First-principles data

Sc3Ru3BP2 [#189], Cu on the Ru site (Cu_Ru), 16.7% Cu doping
functional: r2SCAN
cell length a: 6.523 Å
c-axis lattice parameter: 3.454 Å
mean dopant–neighbour distance over the 12 closest atoms: 2.702 Å
per-atom volume change ΔV/V_0: 0.241 %

K3Ag3SbAs [#160]
functional: HSE06
Debye temperature derived from elastic moduli: 155.4 K

Ag3CuIn3 [#194], (10-10) surface plane, t_film = 14.4 Å
functional: r2SCAN+D3(BJ)-ATM
surface energy σ: 0.79 J m⁻²

Pt2Au13 [#2], neutral Au vacancy (V_Au) (site 6 of 7), Au-rich limit, 30-atom supercell
functional: PBEsol
ΔE_f: 0.84 eV

SrNbIr2Al [#119], neutral Ir self-interstitial (Ir_i), 25-atom supercell, referenced to the pure elements
functional: HSE06
remark: doubtful: it includes the strain energy of another functional's geometry
ΔE_f: 1.34 eV

CaSnP2O8 [#12]
functional: PBEsol
m_e*: 0.66 m₀

TiMoC, (11-20) film, ~8 Å thick
functional: PBEsol
electronic density of states near the Fermi level (within about 0.2 eV): 0.853 states/eV per atom

CrO2 [#62], S on the O site (S_O) (site 2 of 2), 12.5% S doping
functional: r2SCAN
cell length a: 9.459 Å
unit cell dimension b: 2.898 Å
c-axis lattice parameter: 4.805 Å
mean dopant–neighbour distance over the 3 closest atoms: 2.418 Å
per-atom volume change ΔV/V_0: 5.452 %